the gas-phase dissociative electron attachment e⁻ + InMe2(NMe3) → InMe2⁻ + NMe3; r2SCAN-D4//ωB97X-D3(BJ) (remark: not checked against measurements); thermochemical threshold energy at 0 K: -0.49 eV
an O vacancy with added 2 H near the interface of Al2O3 on Si(001), 0.2 Å into the amorphous Al2O3 from interface 1, the upper (001) face of Si against Al2O3; TASK (remark: one site in one model; one charge is only metastable; the passivant doesn't stay bonded at the defect; includes a wider rearrangement of the stack; its depth differs with its charge; the same calculation in HSE06 missed its lab check); transition level above valence band of Si (+2/0): -0.43 eV
methyl-terminated amorphous SiO₂ with residual OH (2.8 Si-CH₃ and 1.4 OH per nm²), a model of SiOCH, RuO4 adsorbed on a full inhibitor layer of HCOOH (bound by HCOOH + OH* → CHO2* + H2O; 1.4 per nm²), less one molecule per cell,, 1.45 nm² periodic slab model; rev-vdW-DF2//r2SCAN+rVV10 (remark: not checked against measurements; one patch of a glass that a learned potential made; the slab may have a lower form); molecular adsorption energy (negative if bound): -0.43 eV
c-boron phosphide, interstitial F atom (Fᵢ), using elemental reference phases for the atomic chemical potentials; rev-vdW-DF2 with HSE06 band edges (remark: a lower state may be missing; not checked against measurements); formation energy with Fermi level in mid gap: 1.54 eV; most stable charge with Fermi level in mid gap: 1 e
the reaction SiBr2Cl2* → SiBrCl2* + Br* on Si-terminated Mo5Si3(110); rev-vdW-DF2 (remark: DFT didn't follow the whole path); Si-Br distance in the transition state (breaking bond): 2.68 Å; magnitude of the transition state's imaginary frequency (rigid slab): 48 cm-1; net Bader charge on the adsorbate in the transition state: -0.37 e; zero-point correction to the forward barrier: -0.03 eV
Al_Si substitutional defect at the (011) twin boundary in C54-type TiSi₂, boundary solute density of one atom per 1.13 nm², a, b and c assigned from shortest to longest axis; DFT-PBEsol (remark: not checked against measurements); segregation energy from a substitutional site in bulk TiSi2 (negative if bound) (most stable site): 0.00 eV
As dangling bond with one As, one Ga and one In back-bond near the Al₂O₃/As-terminated In₀.₅Ga₀.₅As(001) interface, 0.9 Å into the In0.5Ga0.5As from interface 1, the upper As-terminated (001) face of In0.5Ga0.5As against Al2O3, Fermi level at the VBM of In0.5Ga0.5As, against H2 molecules; DFT-HSE06 (remark: one site in one model; the carrier is trapped on other atoms nearby; not checked against measurements); formation energy from the H-passivated site (charge 0): 0.58 eV
diamond-structure Si (Fd-3m) in which Bi replaces 0.781% of the atoms (N_Bi = 3.9×10²⁰ cm⁻³), periodically doped with neutral impurities, r2SCAN cell parameters from before doping, excluding SOC; TASK on r2SCAN geometries (remark: the same calculation in HSE06 missed its lab check); optical effective mass (undoped host with as many electrons in rigid bands): 0.318 m_e; unscreened plasma energy (undoped host with as many electrons in rigid bands): 1.30 eV
dissociation of adsorbed CH₃N(CH₂)NH₂ into adsorbed CH₂N(CH₂)NH₂ and H on Cu(111); RPBE//rev-vdW-DF2; activation barrier from the adsorbed reactant: 0.81 eV
baddeleyite-type hafnia, interstitial H atom adjacent to a Zr-for-Hf substitution (Hᵢ–Zr(Hf)), M_tot = 1 μ_B at q = 0, M_tot = 0 μ_B at q = -1, metastable state at q = -1; DFT-r2SCAN (remark: one charge is never the lowest (negative U); one charge would lose its carrier to a band; such values missed their lab check); relaxation energy (charge 0, from the geometry of charge -1): 0.62 eV; Huang Rhys factor (charge 0, from the geometry of charge -1): 15; effective phonon energy (charge 0, along the 0/-1 configuration coordinate): 29 meV; effective phonon energy (charge -1, along the 0/-1 configuration coordinate): 26 meV
HfSiO4 in I41/amd, Al on Si's site, charge 0, spin 1/2, about Cs symmetry, nucleus: Si with 4 O at 1.62 to 1.64 Å, 3.95 Å from the atom with the most spin; r2SCAN on HSE06 geometries (remark: a lower, rearranged state exists); net spin on the atom (in its Voronoi cell): 0.000 electrons
NH₂/NH-terminated amorphous Si₃N₄ (4.3 NH₂/nm², 4.3 NH/nm²), reaction Ru(PhEt)(Et-chd) → Ru(PhEt)* + Et-chd (Ru(PhEt)(Et-chd) = (1-ethyl-1,4-cyclohexadiene)(ethylbenzene)ruthenium) at a full inhibitor layer of acetic acid (bound by AcOH + NH2* → C2H3O2* + NH3; 4.3 per nm²), less one molecule per cell,, 1.16 nm² periodic slab model; r2SCAN+rVV10 (remark: not checked against measurements; crowded by its periodic images; from a constrained structure, not a true saddle; its edge-sharing tetrahedra may be unusually reactive; one patch of a glass that a learned potential made; the slab has a lower form); activation barrier (from the adsorbed state): 1.95 eV
Nb₂N (diniobium nitride) in P3̄1m, vacancy-mediated migration of Ag, substitutional on the Nb site, paired with V_Nb; PBEsol on r2SCAN geometries (remark: not checked against measurements; activation energies built on it missed their lab check); migration barrier (within the (001) plane): 3.38 eV; upper bound on the migration barrier (in all three dimensions): 3.64 eV; top of the highest hop in which the guest moves (above the lowest guest-vacancy pair): 0.88 eV
hydroxylated wurtzite ZnO(0001) carrying 5.6 μ-OH per nm², after 1.8 HF per nm² were adsorbed, removal of one surface atom as ZnF2(g), in-plane supercell area: 1.08 nm2; HSE06//r2SCAN+rVV10 (remark: not checked against measurements; a rebuilt layer, which a real surface needn't reach; an upper bound; the polar slab has an unscreened field); removal energy (at the easiest site found, with any ligands taken from the surface): 4.21 eV
amorphous In-Ga-Zn oxide (In:Ga:Zn = 1:4:1), Ga atom (bonded to 4 O; 3.04 Å from the defect) at an O vacancy holding two H (charge +2; as one H on metal and a hydroxyl; the missing O was bonded to 3 Ga; nearest metals Ga at 1.8 Å, Ga at 2.4 Å, Ga at 2.8 Å, Ga at 2.9 Å and Ga at 3.1 Å); LAK on r2SCAN geometries (remark: such values missed their lab check; a learned potential made the glass; the sign means little, as η is near 1); quadrupole coupling C_Q of ⁷¹Ga: -23.1 MHz
polar Pca2₁ phase of Hf₀.₅Zr₀.₅O₂ with 3.12 cat.% Lu and 3.12 cat.% Ta, zero pressure, single Hf₁₅Zr₁₅LuTaO₆₄ SQS realization, uniform (no nucleation or domain walls) switching via Pbcm with through-plane O displacement past the cations; DFT-r2SCAN (remark: not checked against measurements); switching barrier: 162.1 meV per formula unit; energy of the reversed state relative to the start, with the dopants left in place: 0.6 meV per formula unit; spontaneous polarization (half the charge switched along c): 68.7 μC/cm²
free-standing (011) slab of polar orthorhombic (Pca21) ZrO₂ with 4 cation layers, polar c axis, 1×2 supercell, 1 O²⁻ added to the positive surface and as many removed from the negative surface per 76 Å² cell, surfaces labeled by the as-cut polarization; r2SCAN+rVV10 (remark: not checked against measurements; the film left that phase as it relaxed, and what it became depends on the search); excess energy per surface area (mean of both faces, relative to the crystal): 1.661 J/m²; energy relative to the bulk monoclinic (P21/c) phase: 1015.1 meV per cation; vacuum level at the polarization's positive face minus that at its negative face: 0.71 eV
W in Im-3m, randomly placed P atoms on W sites, 6.0 per 100 lattice sites; DFT-PBEsol; typical distance from P to the nearest P: 3.41 Å; typical distance from P to the nearest W: 2.60 Å; typical distance from W to the nearest W: 2.70 Å
Ni(cyclo[CCHCHCHCH])(CH2CHCH2) adsorbed on Al/Ni-terminated NiAl(110) precovered with 3.2 I per nm², periodic surface cell of 0.94 square nanometres; optB88-vdW//rev-vdW-DF2 (remark: the same calculation in rev-vdW-DF2 missed its lab check on clean surfaces; the layer rearranges into a higher form than its reference, and a lower one may exist); formation energy (against Ni(s), CH4(g) and H2(g)): 8.88 eV; change in adsorption energy from the clean surface (positive if weaker): 0.17 eV
one Ni atom on suspended single-layer 1H-MoSe₂ with a vacancy cluster of one Mo plus three nearest-neighbour Se atoms, cut from the top face, as adsorbed, bottom-side approach; r2SCAN+rVV10 (remark: this method missed its lab check); height above the sheet's mid-plane: -0.43 Å
Hf₀.₅Zr₀.₅O₂, polar orthorhombic Pca21 structure, O sublattice 1.56% vacant with no charge compensation, coherently strained (111) film, 0% biaxial, disorder represented by one Hf₁₆Zr₁₆O₆₃ quasirandom cell, single ferroelectric domain, 1-axis long, 3-axis parallel to the fluorite-referenced polarization; DFT (LDA) (remark: not checked against measurements); piezoelectric constant d33,f of a clamped film (along its normal): -2.06 pm/V
intermediate minimum on the reaction profile for Si–O scission by H₂F₃⁻ in the water-solvated SiO₂ model cluster Si(OH)₃-OSi(OH)₃, 3 further explicit waters, etchant at 1 mol/L, associative path; at this point: adduct; ωB97M-V/SMD//B3LYP-D4; Si-O Wiberg bond order (bond to the leaving group): 0.53; intrinsic atomic orbital charge on the central Si: 1.91 e; intrinsic atomic orbital charge on the leaving O: -1.02 e; Si-F Wiberg bond order (new bond): 0.48
hexagonal wurtzite AlN containing scandium on 16.7% of cation sites, arranged as whole columns along [0001], no applied stress or strain, modeled with an Al₄₀Sc₈N₄₈ cell; r2SCAN+rVV10; mean Born effective charge of Al (perpendicular to c): 2.59 e; mean Born effective charge of Al (along c): 2.67 e; mean Born effective charge of Sc (perpendicular to c): 3.00 e; mean Born effective charge of Sc (along c): 3.34 e; mean Born effective charge of N (perpendicular to c): -2.65 e; mean Born effective charge of N (along c): -2.78 e
ZnSe (zinc selenide), Cu-for-Zn substitution (Cu(Zn)); DFT-r2SCAN; distance from the Cu atom to its nearest neighbour, Se (charge 0): 2.43 Å; displacement of the Cu atom from the lattice site (charge 0): 0.01 Å